DFT results

Au₂SrSnCl₆ (space group R-3) by MACE-MPA-0 (machine-learned potential) (remark: doubtful: it relaxed to a cell whose proportions differ from the given one's by over 8%) -> enthalpy of formation -1.1 eV per atom
HfZn₃ (space group Pm-3m) by DFT-PBEsol -> enthalpy of formation -0.2 eV per atom
BeZn₃Se₃Te (space group Pmm2) by PET-OMAD-S (machine-learned potential) -> enthalpy of formation -0.6 eV per atom
CdHg₃SSe₃ (space group Pm) by r2SCAN-L -> enthalpy of formation -0.3 eV per atom
Zr3ScCd4 (space group I4mm) by DFT-PBEsol -> enthalpy of formation -0.2 eV per atom
CdSnSSe (space group R-3m) by hybrid DFT (HSE06) -> enthalpy of formation -0.5 eV per atom
Sc₃Sb (space group Pm-3n) by DFT (r2SCAN) -> enthalpy of formation -0.5 eV per atom
LiLuPdSn (space group F-43m) by hybrid DFT (HSE06) -> enthalpy of formation -0.9 eV per atom